Calculated properties

r²SCAN gives a free-standing 0.77 nm thick (111) film of cubic RhAl in Pm-3m, cubic (9-layer slab, Al-terminated on both sides) a relaxed interlayer spacing (layers 1 and 2 from the top) of 0.822 Å, a relaxed interlayer spacing (layers 2 and 3 from the top) of 0.661 Å and a relaxed interlayer spacing (layers 3 and 4 from the top) of 1.041 Å.
r2SCAN+rVV10 gives the reaction Zn-O + HF → Zn-F + H-O of one molecule with one Zn-O bond in amorphous phase of InGaZnO4 (at one 2.08 Å bond picked as typical, with the attacked Zn bonded to 5 O, and the leaving O to 3 Zn and 1 In at angles of 86°, 110° and 116° to the bond, before the molecule comes) (remark: a learned potential made the glass) a Bader charge of the attacked Zn of 1.33 e and a Bader charge of the leaving O of -1.26 e.
HSE06 predicts that an N atom (bonded to 1 Si at 1.90 Å and 3 Ga at 1.97 to 2.12 Å; 5.1 Å from the defect's centre; 0.6 Å into the Al0.25Ga0.75N from the interface at the N face (000-1) of Al0.25Ga0.75N) at an N vacancy (charge +1; 1.4 Å into the amorphous Si3N4 from the interface at the N face (000-1) of Al0.25Ga0.75N) in a stack of Si3N4/Al0.25Ga0.75N structure with polar interfaces (remark: one small model of the interface; atoms move off their sites) has an intrinsic-atomic-orbital (IAO) charge of N (ground state) of -0.89 e.
rev-vdW-DF2 predicts that the POF3 adsorbate on Co(0001) (remark: some starts fell apart, so it may be short-lived) has a O-P bond length within the adsorbate of 1.46 Å and a P-F bond length within the adsorbate of 1.54 Å.
RPBE predicts that tetragonal WSi2 in I4/mmm, tetragonal (C11b phase, strained along the (100) normal, no lateral cell relaxation) has a true tensile stress (at 1.2% tensile strain) of 4.77 GPa, a true tensile stress (at 3% tensile strain) of 11.2 GPa, a true tensile stress (at 6% tensile strain) of 20.4 GPa, a true tensile stress (at 9% tensile strain) of 27.7 GPa, a true tensile stress (at 12% tensile strain) of 33.6 GPa and a true tensile stress (at 15% tensile strain) of 37.7 GPa.
ωB97M-V//ωB97X-D3(BJ) predicts that the gas-phase dissociation AuMe3(PMe3)⁻ (in loosely held pieces) → AuMe3⁻ + PMe3 (remark: not checked against measurements; the ion is at best metastable; a dipole-bound anion wouldn't show in this basis) has a dissociation energy at 0 K of 0.46 eV.
optB88-vdW//rev-vdW-DF2 predicts that dissociation of adsorbed CH3C(N)NC(CH2)CH2 into adsorbed CH2C(CH2)NC(CH2)N and an adsorbed H atom on Ni-terminated δ-Ni2Si(100) (axes b < a < c) (remark: not checked against measurements) has a reaction energy (each species adsorbed separately) of 0.90 eV.
ωB97M-V//r2SCAN+rVV10 gives HfCp2Cl2 adsorbed on hydroxylated α-Al2O3(0001), with 15.3 bridging OH per nm² (adsorbed as the whole molecule, 0.73 per square nanometre) (remark: not checked against measurements) an adsorption energy (negative if bound) of -1.08 eV.
r²SCAN predicts that an O atom (bonded to 1 In, 1 Ga and 1 Zn; 3.21 Å from the defect) at an O vacancy holding one H (charge +1; as H on metal; the missing O was bonded to 1 In, 2 Ga and 1 Zn; nearest metals Ga at 1.8 Å, Zn at 1.9 Å, In at 2.6 Å, Ga at 2.9 Å and Ga at 3.3 Å) in amorphous InGaZnO_x (In/Ga/Zn molar ratio 1/3/6) (remark: such values missed their lab check; a learned potential made the glass; includes a lasting rearrangement of the glass) has a quadrupole coupling C_Q of ¹⁷O of 6.11 MHz and a field-gradient asymmetry η of 0.18.
rev-vdW-DF2 predicts that SiCl2F* on Si-terminated t-MoSi2(112) (remark: this method missed its lab check) has a formation energy (against HF(g), SiH4(g), HCl(g) and H2(g)) of -3.86 eV.
LDA gives Pca2_1 ZrO2:Sn with 6.25% Sn on the cation sublattice and 1.56% uncompensated O vacancies on the O sublattice (at zero stress, one Zr30Sn2O63 SQS realization, spatially uniform switching, roles of polar and spacer layers exchanged) (remark: the same calculation in r2SCAN+rVV10 missed its lab check; real films switch at far lower fields) an intrinsic coercive field from the path's steepest slope (forward) of 8.8 MV/cm and an intrinsic coercive field from the path's steepest slope (backward) of 6.5 MV/cm.
HSE06 on r2SCAN geometries predicts that an O atom (neighbours Ga at 1.87 Å (which has 4 O), Ga at 1.88 Å (5 O), Ga at 2.02 Å (5 O); 2.95 Å from the defect) at an O vacancy holding one H (charge 0; as H on metal; the missing O was bonded to 3 Ga; nearest metals Ga at 1.9 Å, Ga at 2.0 Å, Ga at 3.0 Å, Ga at 3.0 Å and Ga at 3.0 Å) in Ga2O3 (amorphous) (remark: not checked against measurements; a learned potential made the glass; this form is never the stable one in HSE06) has an isotropic ¹⁷O hyperfine coupling of -55.1 MHz, a principal ¹⁷O hyperfine value (smallest in size) of -43.0 MHz, a principal ¹⁷O hyperfine value (middle in size) of -43.5 MHz and a principal ¹⁷O hyperfine value (largest in size) of -78.7 MHz.
DD-PBE0 gives a-In-Ga-Zn-O (In:Ga:Zn = 2:1:1) containing an O_i defect (at a site where it rests at charge 0 as a peroxide ion, with O bonded to Zn at 2.09 Å, Zn at 2.13 Å, In at 2.36 Å, and O bonded to Ga at 1.95 Å, Zn at 2.08 Å, In at 2.36 Å, Fermi level at the conduction band minimum, against ½O2) (remark: a learned potential made the glass; not checked against measurements, and a related check on crystals missed; one site in one model) a formation energy (charge 0) of 0.88 eV.
r²SCAN predicts that Ni at the Σ5 (210)[001] symmetric tilt grain boundary in fcc Rh (1.24 at/nm² of solute) (remark: this method missed its lab check) has a segregation energy from its most stable site in bulk Rh (negative if bound) (most stable site) of -0.19 eV.
CCSD(T)//ωB97X-D3(BJ) gives the gas-phase dissociative electron attachment e⁻ + HfFCl → HfF + Cl⁻ (remark: not checked against measurements; spin-contaminated) a thermochemical threshold energy at 0 K of 1.45 eV.
RPBE//rev-vdW-DF2 gives SiBr2Cl2(ads) → SiBrCl2(ads) + Br(ads) on Si-terminated Mo5Si3(110) (remark: DFT didn't follow the whole path) an energy of the transition state relative to the gas-phase reactant of 0.95 eV.